Relaxed structures from a DFT study of a free-standing 2.98 nm thick (100) film of ZrN (Fm-3m); 13 atomic layers

They can include metastable forms, forms that only their symmetry keeps from distorting, and reference structures, such as a clean host or a free molecule. Many lattices were held, and may come from another functional.

A film (13 N and 13 Zr atoms), relaxed in PBEsol:
26
Lattice="3.2402 0 0 0 3.2402 0 0 0 42.5" pbc="T T F"
N 1.62 1.62 7.551
Zr 0 0 7.722
N 0 0 9.866
Zr 1.62 1.62 9.89
Zr 0 0 12.138
N 1.62 1.62 12.173
N 0 0 14.405
Zr 1.62 1.62 14.443
Zr 0 0 16.692
N 1.62 1.62 16.713
N 0 0 18.97
Zr 1.62 1.62 18.977
Zr 0 0 21.25
N 1.62 1.62 21.25
N 0 0 23.53
Zr 1.62 1.62 23.523
Zr 0 0 25.808
N 1.62 1.62 25.787
N 0 0 28.095
Zr 1.62 1.62 28.057
N 1.62 1.62 30.327
Zr 0 0 30.362
N 0 0 32.634
Zr 1.62 1.62 32.61
Zr 0 0 34.778
N 1.62 1.62 34.949

A film (13 N and 13 Zr atoms), relaxed in r2SCAN:
26
Lattice="3.2402 0 0 0 3.2402 0 0 0 42.5" pbc="T T F"
N 1.62 1.62 7.432
Zr 0 0 7.604
N 0 0 9.766
Zr 1.62 1.62 9.792
Zr 0 0 12.055
N 1.62 1.62 12.096
N 0 0 14.342
Zr 1.62 1.62 14.387
Zr 0 0 16.646
N 1.62 1.62 16.681
N 0 0 18.945
Zr 1.62 1.62 18.962
Zr 0 0 21.25
N 1.62 1.62 21.25
Zr 1.62 1.62 23.538
N 0 0 23.555
N 1.62 1.62 25.819
Zr 0 0 25.854
Zr 1.62 1.62 28.113
N 0 0 28.158
Zr 0 0 30.445
N 1.62 1.62 30.404
N 0 0 32.734
Zr 1.62 1.62 32.708
Zr 0 0 34.896
N 1.62 1.62 35.068
